With hybrid DFT (HSE06), we obtain for Sc2Ge2Te5 (P-3m1, No. 164) (+1.5% (0001) biaxial strain, out-of-plane dimension fixed) a computed smallest direct gap of 1.102 eV. Calculations on CoZnO2 (P3m1) with DFT-PBEsol (remark: not the ground state) yield a magnetic moment of 0.8 μB per atom.